According to DFT (r2SCAN), AlNpF6 in Fm-3m, No. 225 has a nearest-neighbour bond length d(Al–F) of 1.81 Å and a nearest-neighbour bond length d(Np–F) of 2.31 Å.
According to r2SCAN shifted to the HSE06 gap, CuGaAlO4 in P4122 has a refractive index at 589 nm (E ⊥ c) of 1.96 and a RI at 589 nm (along c) of 1.80.
At the DFT (r2SCAN) level, BaNiCuAs2 in I-4m2, No. 119 shows a plasma frequency of 4.21 eV, a vF,rms of 4.95 ×10⁵ m/s, a product of resistivity and mean free path of 14.5 ×10⁻¹⁶ Ω m², a lowest plasma frequency ωp of 2.77 eV, a max. plasma freq. of 4.77 eV and a resistivity–mean free path product along the best axis of 11.4 ×10⁻¹⁶ Ω m².
At the r2SCAN+rVV10 level, YAgMgTe3 in P21/m, No. 11 shows an energy separation between the two highest valence bands of 0.05 eV.
At the hybrid DFT (HSE06) level, Ca2VO3 in Immm, No. 71 shows a largest sphere-integrated V moment magnitude of 2.26 Bohr magnetons.
According to r2SCAN+rVV10, Sr2GaSnP in P21/m, No. 11 has a Ga 4s orbital occupancy per atom of 1.2, a Ga 4s-band center vs. EF (occupied states) of -7.14 eV, a Ga 4p orbital occupancy per atom of 2.3, a Sn 5s orbital occupancy per atom of 1.5, a Sn 5s-band center vs. EF (occupied states) of -7.07 eV and a Sn 5p orbital occupancy per atom of 3.5.
At the DFT (r2SCAN) level, ScZrCoRu in P4mm, No. 99 shows a wavelength of the dip in reflectivity of 640 nm and a reflectance at the dip of 47 %.
At the DFT (r2SCAN) level, ScMnRhPd in F-43m, No. 216 shows a R at λ = 450 nm of 40 %, a R at λ = 550 nm of 44 %, a R at λ = 633 nm of 54 % and a R at λ = 650 nm of 56 %.
At the DFT (r2SCAN) level, MoPd4Pt4 in I4/mmm, No. 139 shows an imaginary dielectric function ε2 (interband only) at 0.5 eV of 105, an imaginary dielectric function ε2 (interband only) at 0.75 eV of 79, an imaginary dielectric function ε2 (interband only) at 1 eV of 79, an imaginary dielectric function ε2 (interband only) at 1.25 eV of 76, an imaginary dielectric function ε2 (interband only) at 1.5 eV of 62 and an imaginary dielectric function ε2 (interband only) at 2 eV of 36.
According to DFT (r2SCAN), Hf2InC MAX phase in P63/mmc, No. 194 has a volume-specific absorption cross-section σ_abs/V of a small sphere in H₂O (400–700 nm) of 15 μm²/μm³ and a volume-specific absorption cross-section σ_abs/V of a small sphere in H₂O (700–1350 nm) of 5.6 μm²/μm³.
At the DFT (r2SCAN) level, TiNiZn2 in I4/mmm shows a R at λ = 450 nm of 47 %, a R at λ = 550 nm of 49 %, a R at λ = 633 nm of 52 % and a R at λ = 650 nm of 52 %.
According to DFT (r2SCAN), AgNpZrS4 in Imma has a net magnetization of 0.0 μ_B/atom.
At the DFT (r2SCAN) level, ScMg2Sb in P4/mmm, No. 123 shows a closest Mg–Mg contact distance of 3.09 Å and a nearest-neighbour bond length d(Sc–Sb) of 3.09 Å.
At the DFT (r2SCAN) level, MgCu4 in I4/m, No. 87 shows a magnitude of the Cu quadrupole coupling constant of 6.71 MHz and a Cu NQR frequency ν_NQR (highest line) of 3.85 MHz.
According to DFT (r2SCAN), the 119Sn Mössbauer spectrum of La3Co2Sn4 in C2/m has a site-averaged isomer shift δIS (CaSnO3 or SnO2 reference) of 1.92 mm/s.
At the DFT (r2SCAN) level, Ag4(SO4)Te in P213, No. 198 shows a calculated direct band gap of 1.35 eV and a calculated Eg (with SOC) of 1.22 eV.
According to r2SCAN+rVV10, Ge2VSe4 in R-3m has a heat of formation of -0.5 eV/atom.
According to r2SCAN+U shifted to the HSE06 gap, NaLiFeCl4 in Imma, No. 74 has a direct absorption edge (α = 1 μm⁻¹) of 4.09 eV, a calculated absorption edge offset above Eg of 0.37 eV, a direct absorption edge (α = 10 μm⁻¹) of 5.65 eV, an α_direct at λ = 589 nm of 0.00 per μm and an ideal solar cell efficiency for a 0.5 μm thick absorber with direct absorption only of 0.0 %.
According to r2SCAN+rVV10, Rb2LiRuBr6 in C2/m, No. 12 has a Rb 4p orbital occupancy per atom of 6.0, a barycentre of the filled part of the Rb 4p band referenced to the valence band edge Ev of -10.52 eV, a Ru 4d orbital occupancy per atom of 6.8, a barycentre of the filled part of the Ru 4d band referenced to the valence band edge Ev of -2.24 eV, a Br 4p orbital occupancy per atom of 5.5 and a barycentre of the filled part of the Br 4p band referenced to the valence band edge Ev of -2.74 eV.
According to DFT (r2SCAN), CsLiN2H4S2O6 in P-1 has a B/G of 2.00, a compressional wave velocity of 3.44 km s⁻¹, a S-wave velocity VS of 1.88 km s⁻¹, a mean sound speed of 2.10 km s⁻¹, a Debye temperature θD of 268 K and a minimum lattice thermal conductivity κ_min of 0.74 W m-1 K-1.
At the DFT (r2SCAN) level, Ca6Ag5In in Cmmm, No. 65 shows an average volume of calcium atoms by Bader partitioning of 15.2 Å³, an average volume of silver atoms by Bader partitioning of 35.4 Å³ and an average volume of indium atoms by Bader partitioning of 39.2 Å³.
At the r2SCAN+rVV10 level, C14H15Cl2HgN3 in P-1, No. 2 shows an electron effective mass at 3° from the a axis of 5.0 mₑ and an effective mass of electrons at an angle of 6° to [01−1] of 11 mₑ.
According to r2SCAN shifted to the HSE06 gap, GeNb2O6 in R3m, No. 160 has a static refractive index n(0) of 2.26, an ε∞ of 5.12, an index of refraction at 589 nm of 2.36, a double refraction at long wavelengths of 0.086, an optical anisotropy Δn (589 nm) of 0.088 and an Abbe value of 17.
According to DFT (r2SCAN), Ti3IrS6 in R-3, No. 148 has a mean atomic volume of 17 Å³/atom.